| Compound | Space group | System | Method | Remark | Result |
|---|---|---|---|---|---|
| the gas-phase dissociative ionization e⁻ + GaPhCl2 → GaCl2 + Ph⁺ + 2 e⁻ | - | - | CCSD(T)//ωB97X-D3(BJ) | not checked against measurements | thermochemical threshold E_th(0 K) 12.02 eV |
| cubic magnesium oxide MgO | Fm-3m | defect pair of the O vacancy and a B atom occupying a Mg lattice site (V_O–B_Mg), charge 0, spin 1/2, about Cs symmetry, nucleus: O with 5 Mg at 1.96 to 2.05 Å, 2.81 Å from the atom with the most spin, mean of 2 alike | HSE06 | - | p-orbital spin population in the atom's PAW sphere 0.020 electrons |
| initially bare Si(100), with buckled dimers (p(2×2)), after adsorbing 6.8 I per nm² | - | reaction I(g) → I(surface), 1.18 nm² cell | rev-vdW-DF2//r2SCAN+rVV10 | r2SCAN+rVV10 missed its lab check on metals | average reaction energy from zero to this coverage -2.87 eV |
| a-Si:H with 10 at.% H (H12Si108 model) | - | reaction Si-Si + HCl → Si-Cl + H-Si of one molecule with one Si-Si bond, at one 2.33 Å bond selected for its low-energy transition state, attacked Si coordinated to 4 Si, leaving Si to 4 Si at 89°, 111° and 134° to that bond | PBE0-D3(BJ) on r2SCAN+rVV10 geometries | barely checked against measurements; a learned potential made the glass; other bonds change too; probably about 0.2 eV too low, to judge by coupled cluster on molecules | energy barrier relative to the most stable pre-reaction complex at the bond 0.71 eV |
| gaseous Ru(MeCp)(NH2) | - | name: amido(methylcyclopentadienyl)ruthenium | CCSD(T)//ωB97X-D3(BJ) | not checked against measurements | ionization energy without geometry relaxation 7.08 eV; first adiabatic ionization energy 6.93 eV; adiabatic electron affinity 0.31 eV; vertical detachment energy of the anion 0.42 eV |
| (Be, Zr)-codoped AlN in the rocksalt structure (8.33% and 8.33% of cation sites, respectively) | - | relaxed lattice parameters and positions (zero stress), one Al40Be4Zr4N48 SQS, no configurational averaging | PBEsol | the same calculation in HSE06 missed its lab check | calculated band-gap energy (counting any defect levels) 1.94 eV |
| Al(CH3)2Cl adsorbed on Al-terminated γ-TiAl(110) precovered with 3.7 CH3CH(CH3)O per nm² | - | 1.37 nm² cell | r2SCAN+rVV10//rev-vdW-DF2 | the same calculation in rev-vdW-DF2 missed its lab check on clean surfaces; an adsorbed state may be short-lived; the search may have missed a lower arrangement of the layer; the slab's lower magnetic state isn't used | adsorbate binding energy (negative = attractive) -0.51 eV |
| amorphous Ga2O3 | - | O atom (bonded to 3 Ga; 3.60 Å from the defect) at interstitial H (charge -1; as a hydroxyl; nearest metals Ga at 2.4 Å, Ga at 2.6 Å, Ga at 3.0 Å, Ga at 3.4 Å and Ga at 3.4 Å) | r2SCAN | such values missed their lab check; a learned potential made the glass; metals trap two of the electrons; includes a lasting rearrangement of the glass | ¹⁷O quadrupolar coupling constant C_Q 6.34 MHz; asymmetry parameter η of the electric field gradient tensor 0.07 |
| gas-phase ligand exchange MoH2(EtCp)2 + AlH3 → MoH3(EtCp) + AlH2(EtCp) | - | - | ωB97X-D3(BJ) | - | molar entropy of the transition structure for elementary step 2 of 2 on the singlet PES relative to the separated reactants (298 K, 1 bar) -172.6 J/(mol K); ΔZPE‡ relative to separated reactants (singlet path, step 2 of 2) 10.1 kJ mol⁻¹ |
| Ir(100) surface reaction Ir(cyclo[CH2CHCHCHCHCH])(EtCp)* → Ir(EtCp)* + cyclo[CH2CHCHCHCHCH]* | - | - | harmonic transition-state theory on r2SCAN+rVV10//rev-vdW-DF2 | the same calculation in rev-vdW-DF2 missed its lab check on barriers; an adsorbate's ring lies on the surface, and has nearly left its metal | log10 k_fwd (s⁻¹) at 200 °C 5.2; log10 k_fwd (s⁻¹) at 300 °C 6.5; log10 k_fwd (s⁻¹) at 400 °C 7.5 |
| ferroelectric orthorhombic HfO2 | - | defect pair of a La atom occupying a Hf lattice site and a La atom occupying a Hf lattice site (La_Hf–La_Hf), charge -1, spin 1/2, about C1 symmetry, nucleus: O with 3 Hf at 2.07 to 2.14 Å, 2.68 Å from the atom with the most spin | HSE06 | this charge is never the stable one; the defect's images may have set the spin's place; the electron may be partly the host's own | a_iso(¹⁷O) -5.46 MHz; anisotropic part b of the ¹⁷O hyperfine interaction (A∥ = a_iso + 2b) -5.78 MHz; ¹⁷O NQCC 1.28 MHz; η_Q 0.72; spin density integrated over the atom's Voronoi cell 0.032 electrons; s-orbital spin population in the atom's PAW sphere 0.001 electrons |
| Zr-O bond breaking by HF2⁻(aq) in ZrO2 modeled as a Zr(OH)3-OZr(OH)3 cluster | - | no explicit water beyond the model, etchant concentration 1 mol·L⁻¹, initial binding of the new group at the metal | PBE0-D3(BJ)/SMD//B3LYP-D4 | this method missed its lab check; includes the metal's uptake of water; the metal may hold too few waters; with so few waters the separated reactants lie too high, so the etchant seems too reactive; forms with a further bridge, which can be much lower, were left out | ΔG(separated reactants → Int3, 25 °C) with the bond unbroken and a new metal-bound group other than H₂O -81.6 kJ mol⁻¹; ΔG‡ of TS4 (Zr–O bond scission) measured from the separated reactants at 25 °C -36.2 kJ mol⁻¹; ΔG_PC relative to isolated reactants (T = 25 °C) -54.8 kJ mol⁻¹ |